DFT results

amorphous InGaZnO4 (a-InGaZnO4), Ga atom (bonded to 4 O and 1 H; to 4 O without the defect; 1.77 Å from the defect) at an O vacancy holding two H (charge +2; as one H on metal and a hydroxyl; the missing O was bonded to 2 Ga and 1 Zn; nearest metals Ga at 2.0 Å, Zn at 2.1 Å, Ga at 2.5 Å, Ga at 3.1 Å and In at 3.4 Å) / LAK on r²SCAN geometries (remark: such values missed their lab check; a learned potential made the glass) / ⁷¹Ga quadrupole coupling constant (C_Q): -15.5 MHz